First-principles data

Crystal; Symmetry; Case; Theory; Remark; Result
α-cristobalite SiO₂(101) with a single-silanol density of 4.9 nm⁻²; -; "band of the torsion of OH bonded to Si (mixed with the bend of OH bonded to Hf; one mode per cell) at the reacting site after the step O-Hf(C5H5)(OH)2* + H2O → O-Hf(OH)3* + CpH (earlier: HfCp(NMe2)3 binds at O-H and loses NMe2 as HNMe2, then H2O replaces the grafted group's NMe2 with OH, releasing HNMe2 (twice)), 1.6 nm² cell"; rev-vdW-DF2; "such values missed their lab check in r2SCAN+rVV10; the product may have lower forms"; harmonic wavenumber 910 cm-1
β-Si₃N₄(0001) with 6.0 NH₂/nm² and 6.0 NH/nm²; -; "band of the Si-N stretch of NH2 bonded to Si (mixed with the motion of the slab's own bonds; one mode per cell) at the reacting site before the step N-H* + SiCl4 → N-SiCl3* + HCl, 1.5 nm² cell"; r2SCAN+rVV10; such values missed their lab check in r2SCAN+rVV10; "harmonic wavenumber 839 cm-1; harmonic wavenumber with D in place of H 798 cm-1"
a-InGaZnO₄ surface at a coverage of 6.9 OH/nm²; -; "band of the Si-H stretch of SiH3 bonded to O (the 2nd highest in wavenumber of 3 such; one mode per cell) at the reacting site before the step O-SiH3* + H2O → O-SiH2(OH)* + H2 (earlier: SiH3(NiPr2) binds at O-H and loses NiPr2 as HNiPr2), 1.2 nm² cell"; r2SCAN+rVV10; "such values missed their lab check in r2SCAN+rVV10; one small patch, and a learned potential made the glass"; "harmonic wavenumber 2166 cm-1; anharmonic wavenumber (Morse estimate) 2089 cm-1; harmonic wavenumber with D in place of H 1555 cm-1"
Si₀.₅Ge₀.₅(100), with OH on each dimer's Si and H on its Ge, on alternate sides of the row; -; loss peak (mostly the Ge-H stretch of GeH bonded to three Si) in the infrared difference spectrum (after less before, reacting groups only, field normal to the surface, 20 cm-1 line width) of the step O-H* + MoO2Cl2 → O-MoO2Cl* + HCl, 1.2 nm² cell; r2SCAN+rVV10; "one random arrangement of the alloy; the product may have lower forms"; harmonic wavenumber 2039 cm-1
2×1-reconstructed (100) face of silicon with one hydrogen atom chemisorbed on every dimer atom; -; band of the Si-H stretch of SiH bonded to three Si (5 modes per cell) at the reacting site before the step Si-H* + Ir(acac)3 → Si-Ir(acac)2* + Hacac, 1.2 nm² cell; r2SCAN+rVV10; -; "harmonic wavenumber (intensity-weighted mean) 2157 cm-1; anharmonic wavenumber (Morse estimate) 2076 cm-1; harmonic wavenumber with D in place of H 1551 cm-1"
bare W(110); -; "band of the Mo-O stretch of O bonded to Mo and W (mixed with the W-O stretch of O bonded to Mo and W; one mode per cell) at the reacting site before the step MoO2Cl* → MoO2* + Cl* (earlier: MoO2Cl2 dissociates at its bond to Cl), 1.1 nm² cell"; rev-vdW-DF2; "such values missed their lab check in r2SCAN+rVV10; other bonds also changed, which the equation doesn't show"; harmonic wavenumber 634 cm-1
bare Ru(0001); -; band of the Si-H stretch of SiH bonded to three Ru (one mode per cell) at the reacting site before the step SiH3* → SiH2* + H* (earlier: SiH4 dissociates at its bond to H), 1.0 nm² cell; r2SCAN+rVV10; "such values missed their lab check in r2SCAN+rVV10; other bonds also changed, which the equation doesn't show"; "harmonic wavenumber 2210 cm-1; anharmonic wavenumber (Morse estimate) 2130 cm-1; harmonic wavenumber with D in place of H 1591 cm-1"
hydroxylated α-Al₂O₃(0001) (15.3 bridging OH/nm²); -; "gain peak (mostly the O-H stretch of hydrogen-bonded OH bonded to two Al; the higher in wavenumber of 2 such) in the infrared difference spectrum (after less before, reacting groups only, field normal to the surface, 20 cm-1 line width) of the step O-H* + Si(nPr)Cl3 → O-Si(nPr)Cl2* + HCl, 1.4 nm² cell"; r2SCAN+rVV10; "such values missed their lab check in r2SCAN+rVV10; the product may have lower forms"; harmonic wavenumber 3781 cm-1
hexagonal La₂O₃; No. 164; Si_La-N_O, charge 0, at a 4-fold site of O, C1 but nearly Cs symmetry, local vibrational mode: the 2nd highest of 5; PBEsol at r2SCAN's lattice; its lab check passed, but had no case like this; harmonic wavenumber 764 cm-1
cubic In₂O₃; -; Ti_In-N_O, charge +2, C1 symmetry, local vibrational mode: the highest of 2, mainly a stretch of O-N; r2SCAN; its lab check passed, but had no case like this; "harmonic wavenumber 800 cm-1; harmonic wavenumber (¹⁵N in place of ¹⁴N at the defect's N) 785 cm-1; harmonic wavenumber (¹⁸O in place of ¹⁶O at an O 1.51 Å from the defect's N) 783 cm-1"
OH-terminated 4H-SiC(0001) (one OH per surface Si atom); -; "gain peak (mostly the O-H stretch of hydrogen-bonded OH bonded to Si; the 3rd highest in wavenumber of 3 such) in the infrared difference spectrum (after less before, reacting groups only, field normal to the surface, 20 cm-1 line width) of the step O-H* + HfCl4 → O-HfCl3* + HCl, 1.0 nm² cell"; r2SCAN+rVV10; "an idealized termination; the product may have lower forms"; harmonic wavenumber 3423 cm-1
rhombohedral LaAlO₃; -; v_La-N_O, charge +1, C1 symmetry, further mode above the host's phonon bands: the highest of 3, largest on an O with 2 Al and 3 La as neighbours; r2SCAN; -; harmonic wavenumber 825 cm-1
clean (111) surface of rhodium; -; band of the antisymmetric C-H stretch of CH3 bonded to O (2 modes per cell) at the reacting site before the step OMe* → O* + CH3* (earlier: OMe is adsorbed alone), 1.0 nm² cell; r2SCAN+rVV10; such values missed their lab check in r2SCAN+rVV10; "harmonic wavenumber (intensity-weighted mean) 3092 cm-1; anharmonic wavenumber (Morse estimate) 2960 cm-1; harmonic wavenumber with D in place of H 2295 cm-1"
ZnTe; No. 216; Hᵢ-Al_Zn, charge 0, C3v symmetry, local vibrational mode: the 2nd highest of 3, a bend or wag of H across its bond to Al, 2-fold degenerate; RPBE at r2SCAN's lattice; -; harmonic wavenumber (64-site cell, one k-point) 700 cm-1
m-HfO₂(1̄11) surface without adsorbates; -; "gain peak (mostly the rock of CH3 bonded to N; the higher in wavenumber of 2 such) in the infrared difference spectrum (after less before, reacting groups only, field normal to the surface, 20 cm-1 line width) of the step SiMe2(NMe2)2 → SiMe2(NMe2)* + NMe2*, 1.3 nm² cell"; r2SCAN+rVV10; "such values missed their lab check in r2SCAN+rVV10; the product may have lower forms"; harmonic wavenumber 1256 cm-1
zircon-type HfSiO₄; -; P_Si-B_Si, charge 0, Cs symmetry, local vibrational mode: the highest of 6; RPBE at r2SCAN's lattice; "its lab check passed, but had no case like this; may lie within the host's longitudinal optical band"; harmonic wavenumber 1126 cm-1
wurtzite GaN; -; Nᵢ-Mn_Ga, charge -1, Cs symmetry, local vibrational mode: the 2nd highest of 3; HSE06 at r2SCAN's lattice; may lie within the host's longitudinal optical band; harmonic wavenumber 789 cm-1
bare Mo(110); -; band of the skeletal bend at CH bonded to two C and two Mo (2 modes per cell) at the reacting site after the step RuCp2 → Ru(C5H5)* + C5H5*, 1.1 nm² cell; r2SCAN+rVV10; "such values missed their lab check in r2SCAN+rVV10; the product may have lower forms"; "harmonic wavenumber (intensity-weighted mean) 570 cm-1; harmonic wavenumber with D in place of H 498 cm-1"
wurtzite AlN; No. 186; Ga_Al-B_Al, charge 0, Cs symmetry, local vibrational mode: the only one, mainly a stretch of N-B, in a phonon gap; RPBE at r2SCAN's lattice; its lab check passed, but had no case like this; harmonic wavenumber 617 cm-1
clean germanium (100) surface with p(2×2) dimer buckling; -; "band of the rock of CH3 bonded to N (the 2nd highest in wavenumber of 3 such; 4 modes per cell) at the reacting site after the step Hf(NMe2)4 → Hf(NMe2)3* + NMe2*, 1.3 nm² cell"; rev-vdW-DF2; the product may have lower forms; harmonic wavenumber (intensity-weighted mean) 1113 cm-1
hydroxylated cubic bixbyite Y₂O₃(111) at a bridging OH coverage of 3.1 per nm²; -; "band of the bend of OH bonded to three Y (the lower in wavenumber of 2 such; one mode per cell) at the reacting site after the step O-H* + MoO2Cl2 → O-MoO2Cl* + HCl, 1.9 nm² cell"; rev-vdW-DF2; "such values missed their lab check in r2SCAN+rVV10; the product may have lower forms"; harmonic wavenumber 481 cm-1
tetragonal GeO₂; -; Hᵢ-N_O, charge 0, Cs symmetry, local vibrational mode: the 3rd highest of 3, a bend or wag of H across its bond to N; RPBE at r2SCAN's lattice; -; harmonic wavenumber 1049 cm-1
clean (111) surface of iridium; -; "band of the antisymmetric deformation of CH3 bonded to Al and Ir (the higher in wavenumber of 2 such; one mode per cell) at the reacting site before the step Cl* + AlMe2* → AlMe2Cl (earlier: AlMe2Cl monomer dissociates at its bond to Cl), 1.0 nm² cell"; PBEsol; such values missed their lab check in r2SCAN+rVV10; harmonic wavenumber 1393 cm-1
zinc-blende GaAs; -; N_As-Be_Ga, charge -1, C3v symmetry, local vibrational mode: the highest of 4, shared by the defect's N and Be; RPBE at r2SCAN's lattice; -; harmonic wavenumber (64-site cell, one k-point) 578 cm-1
wurtzite BeO; P63mc; vacancy of O next to interstitial H, charge -3, C1 symmetry, local vibrational mode: the highest of 3, mainly a stretch of Be-H; RPBE at r2SCAN's lattice; rough, as the stretch pulls hard on its neighbours; harmonic wavenumber (104-site cell, one k-point) 2040 cm-1
ZB InP; -; P_In-P_In, charge -2, C1 symmetry, local vibrational mode: the 3rd highest of 10 found about its light atoms, mainly a stretch of P-P; r2SCAN; further local modes may be missing; "harmonic wavenumber 421 cm-1; harmonic wavenumber (64-site cell, one k-point) 420 cm-1"
baddeleyite (ZrO₂); -; Si_Zr-Cl_O, charge -1, at a 3-fold site of O, C1 symmetry, local vibrational mode: the only one, mainly a stretch of O-Si; RPBE at r2SCAN's lattice; "its lab check passed, but had no case like this; may lie within the host's longitudinal optical band"; harmonic wavenumber 801 cm-1
rutile SnO2; P42/mnm; Si on Sn's site, charge 0, D2h symmetry, local vibrational mode: the 3rd highest of 3, in a phonon gap; HSE06 at r2SCAN's lattice; "its lab check passed, but had no case like this; may lie within the host's longitudinal optical band"; harmonic wavenumber 392 cm-1
clean (111) surface of platinum; -; band of the Mo-O stretch of O bonded to Mo (one mode per cell) at the reacting site after the step MoO2Cl2 → MoOCl2* + O*, 1.1 nm² cell; rev-vdW-DF2; "such values missed their lab check in r2SCAN+rVV10; the product may have lower forms"; harmonic wavenumber 976 cm-1
2H-MoS₂; No. 194; Cl_S-C_S, 2H polytype, at the measured lattice, charge 0, C3v symmetry, local vibrational mode: the highest of 2, 2-fold degenerate; RPBE; -; harmonic wavenumber 606 cm-1
CaF₂; No. 225; Hᵢ defect, charge +1, D2h symmetry, local vibrational mode: the highest of 3, an asymmetric F-H-F stretch; RPBE at r2SCAN's lattice; rough, as the stretch pulls hard on its neighbours; harmonic wavenumber 1717 cm-1